Computed values

## BaCsClBr$_2$ (P4/mmm), lattice fixed to that of CsPbClBr$_2$
PBE results
elastic stiffness constant C$_{33}$: 78.41 GPa
elastic stiffness constant C$_{44}$: 1.71 GPa

## GaNaK$_2$As$_2$ (Ibam), -3% equibiaxial strain in (001), other strain components zero
PBEsol results
average electron effective mass: 0.13 m_e